First-principles data

rock-salt PbSe, point defect Si_i, Δμi = 0 for all elements, relative to the elemental phases by r²SCAN+rVV10 with HSE06 band edges (remark: a lower state may be missing; not checked against measurements) => formation energy with Fermi level in mid gap 1.88 eV, most stable charge with Fermi level in mid gap 4 e
cubic ordered ZnSe0.25S0.75 [P-43m], vanadium-on-Zn substitution, atomically ordered alloy, each species in equilibrium with its pure elemental phase by HSE06 hybrid DFT (remark: a hybrid suits this metal reservoir poorly; not checked against measurements) => formation energy with Fermi level in mid gap -0.20 eV, most stable charge with Fermi level in mid gap 1 e, formation energy with Fermi level at valence band top (charge +1) -1.72 eV, formation energy with Fermi level at valence band top (charge 0) -0.10 eV
tetragonal ordered Ga0.5Al0.5Sb [P-4m2], point defect P_Sb, atomically ordered alloy, each species in equilibrium with its pure elemental phase by rev-vdW-DF2 with HSE06 band edges (remark: not checked against measurements) => formation energy with Fermi level in mid gap -0.57 eV, most stable charge with Fermi level in mid gap 0.00 e
MgZn7Se8 [F-43m], B on Mg's site, an ordered alloy, with the pure elements as reservoirs by HSE06 hybrid DFT (remark: not checked against measurements) => formation energy with Fermi level in mid gap 3.28 eV, most stable charge with Fermi level in mid gap 1 e, formation energy with Fermi level at valence band top (charge +1) 2.03 eV
wurtzite BeO, point defect Ar_i, Δμi = 0 for all elements, relative to the elemental phases by HSE06 hybrid DFT (remark: a lower state may be missing; not checked against measurements) => formation energy with Fermi level in mid gap 12.72 eV, most stable charge with Fermi level in mid gap 0.00 e, formation energy with Fermi level at valence band top (charge 0) 12.72 eV, formation energy with Fermi level at valence band top (charge -2) 28.50 eV, formation energy with Fermi level at valence band top (charge -4) 46.80 eV
orthorhombic Sb2Se3 [Pnma], point defect C_Se, Wyckoff position 4c, 3-fold coordinated by Sb, mean distance 2.87 Å, elemental reservoirs by rev-vdW-DF2 with HSE06 band edges (remark: not checked against measurements) => formation energy with Fermi level in mid gap 4.12 eV, most stable charge with Fermi level in mid gap -2 e
rhombohedral BaTiO3, point defect La_Ba, Δμi = 0 for all elements, relative to the elemental phases by HSE06 hybrid DFT (remark: a hybrid suits this metal reservoir poorly; not checked against measurements) => formation energy with Fermi level in mid gap -2.46 eV, most stable charge with Fermi level in mid gap 1 e, formation energy with Fermi level at valence band top (charge +1) -4.54 eV
cuprite Cu2O, point defect C_Cu, Δμi = 0 for all elements, relative to the elemental phases by rev-vdW-DF2 with HSE06 band edges (remark: not checked against measurements) => formation energy with Fermi level in mid gap 2.56 eV, most stable charge with Fermi level in mid gap -1 e
cubic ordered AlSb0.75As0.25 [P-43m], point defect H_i, atomically ordered alloy, each species in equilibrium with its pure elemental phase by r²SCAN+rVV10 with HSE06 band edges (remark: a lower state may be missing; not checked against measurements) => formation energy with Fermi level in mid gap 1.09 eV, most stable charge with Fermi level in mid gap -1 e
GaAl7N8 [Cm], Pd on Ga's site, an ordered alloy, with the pure elements as reservoirs by HSE06 hybrid DFT (remark: a hybrid suits this metal reservoir poorly; not checked against measurements) => formation energy with Fermi level in mid gap 5.26 eV, most stable charge with Fermi level in mid gap -1 e, formation energy with Fermi level at valence band top (charge +2) 4.18 eV, formation energy with Fermi level at valence band top (charge +1) 4.34 eV, formation energy with Fermi level at valence band top (charge 0) 5.40 eV, formation energy with Fermi level at valence band top (charge -1) 7.87 eV
InSb, point defect Pd_In, Δμi = 0 for all elements, relative to the elemental phases by r²SCAN+rVV10 with HSE06 band edges (remark: an unsure finite-size correction; not checked against measurements) => formation energy with Fermi level in mid gap 1.76 eV, most stable charge with Fermi level in mid gap 0.00 e
cubic ordered Ga0.75Al0.25P [P-43m], point defect As_P, atomically ordered alloy, each species in equilibrium with its pure elemental phase by rev-vdW-DF2 with HSE06 band edges (remark: not checked against measurements) => formation energy with Fermi level in mid gap 0.26 eV, most stable charge with Fermi level in mid gap 0.00 e
luzonite-type Ga0.75Al0.25As, point defect F_i, atomically ordered alloy, each species in equilibrium with its pure elemental phase by HSE06 hybrid DFT (remark: a lower state may be missing; not checked against measurements) => formation energy with Fermi level in mid gap -2.51 eV, most stable charge with Fermi level in mid gap -1 e, formation energy with Fermi level at valence band top (charge +1) -2.19 eV, formation energy with Fermi level at valence band top (charge -1) -1.68 eV
cubic ordered Mg0.75Cd0.25Te [P-43m], point defect Ag_Cd, atomically ordered alloy, each species in equilibrium with its pure elemental phase by r²SCAN+rVV10 with HSE06 band edges (remark: not checked against measurements) => formation energy with Fermi level in mid gap 1.27 eV, most stable charge with Fermi level in mid gap -1 e
As2Se3 [C2/m], K on As's site, on the 4i site with 3 Se neighbours at a mean 2.47 Å, with the pure elements as reservoirs by r²SCAN+rVV10 with HSE06 band edges (remark: not checked against measurements) => formation energy with Fermi level in mid gap -1.67 eV, most stable charge with Fermi level in mid gap -2 e
InAl3P4 [P-43m], Cl on P's site, an ordered alloy, with the pure elements as reservoirs by rev-vdW-DF2 with HSE06 band edges (remark: not checked against measurements) => formation energy with Fermi level in mid gap 0.60 eV, most stable charge with Fermi level in mid gap 2 e
ZnSe, point defect Cd_Zn, Δμi = 0 for all elements, relative to the elemental phases by r²SCAN with HSE06 band edges (remark: not checked against measurements) => formation energy with Fermi level in mid gap 0.31 eV, most stable charge with Fermi level in mid gap 0.00 e
orthorhombic ordered Mg0.5Zn0.5O [Pmc21], point defect Pt_Mg, atomically ordered alloy, each species in equilibrium with its pure elemental phase by r²SCAN with HSE06 band edges (remark: not checked against measurements) => formation energy with Fermi level in mid gap 7.54 eV, most stable charge with Fermi level in mid gap 1 e
InAlP2 [P-4m2], Gd on In's site, with the pure elements as reservoirs by r²SCAN with HSE06 band edges (remark: the guest's 4f shell is frozen; not checked against measurements) => formation energy with Fermi level in mid gap -0.98 eV, most stable charge with Fermi level in mid gap 0.00 e
monoclinic Al7BN8 [Cm], point defect Re_B, atomically ordered alloy, each species in equilibrium with its pure elemental phase by HSE06 hybrid DFT (remark: a hybrid suits this metal reservoir poorly; not checked against measurements) => formation energy with Fermi level in mid gap 3.44 eV, most stable charge with Fermi level in mid gap 1 e, formation energy with Fermi level at valence band top (charge +4) -1.58 eV, formation energy with Fermi level at valence band top (charge +3) -1.52 eV, formation energy with Fermi level at valence band top (charge +2) -1.10 eV, formation energy with Fermi level at valence band top (charge +1) 0.92 eV
zircon (ZrSiO4), point defect Mo_Zr, Δμi = 0 for all elements, relative to the elemental phases by HSE06 hybrid DFT (remark: a hybrid suits this metal reservoir poorly; not checked against measurements) => formation energy with Fermi level in mid gap 6.82 eV, most stable charge with Fermi level in mid gap 0.00 e, formation energy with Fermi level at valence band top (charge +2) 2.30 eV, formation energy with Fermi level at valence band top (charge +1) 3.90 eV, formation energy with Fermi level at valence band top (charge 0) 6.82 eV, formation energy with Fermi level at valence band top (charge -1) 11.04 eV
GeSi3 [P-4m2], Ce on Ge's site, an ordered alloy, with the pure elements as reservoirs by HSE06 hybrid DFT (remark: a hybrid suits this metal reservoir poorly; not checked against measurements) => formation energy with Fermi level in mid gap 1.80 eV, most stable charge with Fermi level in mid gap 0.00 e, formation energy with Fermi level at valence band top (charge +1) 1.41 eV, formation energy with Fermi level at valence band top (charge 0) 1.80 eV, formation energy with Fermi level at valence band top (charge -1) 2.29 eV
cubic La2O3, point defect Si_i, Δμi = 0 for all elements, relative to the elemental phases by rev-vdW-DF2 with HSE06 band edges (remark: a lower state may be missing; an unsure finite-size correction; not checked against measurements) => formation energy with Fermi level in mid gap -0.91 eV, most stable charge with Fermi level in mid gap 4 e
Bi3SbTe6 [R-3m], B on Te's site, an ordered alloy, on the 3a site with 6 Bi neighbours at a mean 3.26 Å, with the pure elements as reservoirs by rev-vdW-DF2 with HSE06 band edges (remark: not checked against measurements) => formation energy with Fermi level in mid gap 3.94 eV, most stable charge with Fermi level in mid gap -3 e
tetragonal HfSiO4 [I41/amd], point defect Pt_Si, Δμi = 0 for all elements, relative to the elemental phases by rev-vdW-DF2 with HSE06 band edges (remark: not checked against measurements) => formation energy with Fermi level in mid gap 10.59 eV, most stable charge with Fermi level in mid gap -1 e
normal spinel MgAl2O4, point defect Au_Mg, Δμi = 0 for all elements, relative to the elemental phases by HSE06 hybrid DFT (remark: not checked against measurements) => formation energy with Fermi level in mid gap 8.32 eV, most stable charge with Fermi level in mid gap -1 e, formation energy with Fermi level at valence band top (charge +2) 5.85 eV, formation energy with Fermi level at valence band top (charge +1) 6.90 eV, formation energy with Fermi level at valence band top (charge 0) 8.68 eV, formation energy with Fermi level at valence band top (charge -1) 11.92 eV
zinc-blende ZnS, point defect Be_Zn, Δμi = 0 for all elements, relative to the elemental phases by HSE06 hybrid DFT (remark: not checked against measurements) => formation energy with Fermi level in mid gap -0.28 eV, most stable charge with Fermi level in mid gap 0.00 e, formation energy with Fermi level at valence band top (charge 0) -0.28 eV
Al8SbAs7 [F-43m], Rh on Al's site, an ordered alloy, on the 16e site with 3 As + 1 Sb neighbours at a mean 2.49 Å, with the pure elements as reservoirs by HSE06 hybrid DFT (remark: a hybrid suits this metal reservoir poorly; not checked against measurements) => formation energy with Fermi level in mid gap 1.81 eV, most stable charge with Fermi level in mid gap 0.00 e, formation energy with Fermi level at valence band top (charge +1) 1.36 eV, formation energy with Fermi level at valence band top (charge 0) 1.81 eV, formation energy with Fermi level at valence band top (charge -1) 2.94 eV
Aurivillius-phase SrBi2Ta2O9 [Cmc21], point defect Pt_i, Δμi = 0 for all elements, relative to the elemental phases by rev-vdW-DF2 with HSE06 band edges (remark: a lower state may be missing; not checked against measurements) => formation energy with Fermi level in mid gap 1.73 eV, most stable charge with Fermi level in mid gap 2 e
zinc-blende CdS [F-43m], point defect Te_S, Δμi = 0 for all elements, relative to the elemental phases by rev-vdW-DF2 with HSE06 band edges (remark: not checked against measurements) => formation energy with Fermi level in mid gap 0.82 eV, most stable charge with Fermi level in mid gap 0.00 e
ceria (CeO2) [Fm-3m], interstitial Pd, with the pure elements as reservoirs by r²SCAN with HSE06 band edges (remark: a lower state may be missing; not checked against measurements) => formation energy with Fermi level in mid gap 2.80 eV, most stable charge with Fermi level in mid gap 2 e
cubic BP, point defect Bi_P, Δμi = 0 for all elements, relative to the elemental phases by r²SCAN with HSE06 band edges (remark: not converged with the cell's size; not checked against measurements) => formation energy with Fermi level in mid gap 4.18 eV, most stable charge with Fermi level in mid gap 0.00 e